DFT results

compound & space group & method & result \\
\hline
Ba8ZrTi7O24 & I4mm & DFT (r2SCAN) & mean Bader charge (Ba) 1.58 e; mean Bader charge (Zr) 2.61 e; mean Bader charge (Ti) 2.30 e; mean Bader charge (O) -1.31 e \\
Cs3KTl2H6 & P-3m1 & r2SCAN+rVV10 & electron density of states mass 0.62 m_e; effective density of conduction states at 300 K 1.2e+19 per cm³; distance to the next conduction band 1.33 eV; hole mass 0.63 m_e; hole density of states mass 0.74 m_e; effective density of valence states at 300 K 1.6e+19 per cm³ \\
C$_{17}$H$_{16}$O$_{4}$ & #1 & r2SCAN+rVV10 & energy of formation -0.19 eV/atom \\
HfZrB$_{4}$ & #71 & DFT (r2SCAN) & states at Fermi level with spin-orbit coupling 0.09 per eV per atom; cohesive energy with spin-orbit coupling 7.13 eV/atom \\
C$_{13}$H$_{14}$AgF$_{3}$N$_{2}$O$_{5}$S & #2 & r2SCAN+rVV10 & field gradient Vzz (Ag) -22.0 ×10²¹ V/m²; field gradient's asymmetry (Ag) 0.38; field gradient Vzz (S) 3.21 ×10²¹ V/m²; field gradient's asymmetry (S) 0.14; quadrupole coupling size (S) 5.38 MHz; highest NQR line (S) 2.70 MHz \\
Mg$_{6}$Sb$_{2}$PN & #225 & DFT (r2SCAN) & bulk over shear modulus 1.51; longitudinal sound speed 5.91 km/s; transverse sound speed 3.51 km/s; mean sound speed 3.88 km/s; Debye temperature 431 K; minimum lattice thermal conductivity 1.0 W/(m K) \\
Sm$_{2}$As$_{4}$O$_{9}$ & #2 & DFT (r2SCAN) & bulk modulus 38 GPa \\
Sr2Au3Ga4Al & P-4m2 & DFT (r2SCAN) & reflectance (450 nm) 52 %; reflectance (550 nm) 63 %; reflectance (633 nm) 59 %; reflectance (650 nm) 59 % \\
Pd$_{3}$In$_{2}$S$_{2}$ & #166 & DFT (r2SCAN) & energy of formation -0.54 eV/atom \\
double perovskite Sr$_{2}$EuSbO$_{6}$ & - & hybrid DFT (HSE06) & calculated least direct gap 3.68 eV \\
Fe$_{3}$Co & #11 & DFT (r2SCAN) & resistivity times mean free path along worst axis 12.9 ×10⁻¹⁶ Ω m²; spin polarisation of current 75 % \\
LuCuB5O10 & Ibam & r2SCAN+U & field gradient Vzz (Lu) -23.2 ×10²¹ V/m²; field gradient's asymmetry (Lu) 0.50; quadrupole coupling size (Lu) 1956 MHz; highest NQR line (Lu) 408 MHz; field gradient Vzz (Cu) -18.2 ×10²¹ V/m²; field gradient's asymmetry (Cu) 0.13 \\